Q: What does DFT-HSE06 give for an In dangling bond (backed by two P and one O) with Mg in place of the In near the interface of Al2O3 on In-terminated InP(001) (0.4 Å into the InP from interface 1, the upper cation-terminated (001) face of InP against Al2O3) (remark: one site in one model; shallow levels aren't counted)?
A: The charge state with the lowest formation energy at every Fermi level in the InP gap is 0.00 e.